Simulation summary

Cu2ZnGeTe4 [I-4], +1.5% uniaxial strain along [001] by HSE06 => theoretical minimum direct band gap 0.693 eV
Li₂SnGeS₄ [Cm] by SCAN+rVV10 (remark: doubtful: it includes the strain energy of another functional's geometry) => enthalpy of formation -0.9 eV per atom
FeCo₃Pd₃ [Cm] by PET-OMat-S (machine-learned potential) (remark: without LO-TO splitting) => top zone-centre optical mode 251 cm-1
rock-salt cobalt monoxide [Fm-3m] by PBEsol (remark: not the ground state) => lattice parameter a 4.159 Å, ρ_calc 6.918 g/cm^3, mean nearest-neighbour (NN) spacing 2.080 Å, d_min(Co–first shell) 2.080 Å, longest Co bond length in the first coordination shell 2.080 Å; vs experimental value: a = 4.258 Å (NaCl type, 295 K), density 6.43 g/cm³ (cubic)
Mn5Pb2Al [I4/mmm] by PBEsol+SOC => magnetic moment 1.6 μ_B/atom
In₂AlPAs₂ [Imm2] by PET-OMat-S (machine-learned potential) => minimum optical phonon frequency ω_min at the Γ point (imaginary modes negative) 52.37 cm-1
K4CdCl6 [R-3c], -1.5% biaxial strain in the (0001) plane by PBEsol => strain energy per atom 1.766 meV/atom, mean in-plane normal stress in the tension-positive convention -0.575 GPa
Fe5CoPd4 [Cmmm] by r²SCAN => magnetic moment 1.8 μ_B/atom